- clean Ru(0001), tricarbonyl(2,3-dimethylbutadiene)ruthenium adsorbed on a full inhibitor layer of aniline (bound by aniline → C6H6N* + ½ H2; 1.9 per nm²), less one molecule per cell,, simulation cell cross-section 1.57 nm²: r2SCAN+rVV10 shortest C–Ru distance between the molecule and the surface (C in the molecule, Ru in the surface) 1.97 Å, z(Ru, precursor) − z(top heavy atom, undisturbed layer) 0.2 Å, adsorbate net charge from Bader analysis -1.68 e